DFT results

1. interstitial H near the orthorhombic Hf$_{0.5}$Zr$_{0.5}$O$_2$(100)/amorphous Al$_2$O$_3$ interface, 2.1 Å into the amorphous Al2O3 from interface 2, bonded to 1 O at charge +1, bonded to 1 Al at charge -1: HISS (remark: one site in one model; a metastable level in HSE06; the same calculation in HSE06 missed its lab check) trap level E$_t$(+1/0) referenced to E$_V$ of orthorhombic Hf$_{0.5}$Zr$_{0.5}$O$_2$ 6.40 eV, trap level E$_t$(0/-1) referenced to E$_V$ of orthorhombic Hf$_{0.5}$Zr$_{0.5}$O$_2$ 2.79 eV
2. V_O–2H complex near the o-Hf$_{0.5}$Zr$_{0.5}$O$_2$(100)/a-SiO$_2$ interface, 0.6 Å into the amorphous SiO2 from interface 1: HISS (remark: one site in one model; the same calculation in HSE06 missed its lab check) trap level E$_t$(+2/0) referenced to E$_V$ of orthorhombic Hf$_{0.5}$Zr$_{0.5}$O$_2$ 4.63 eV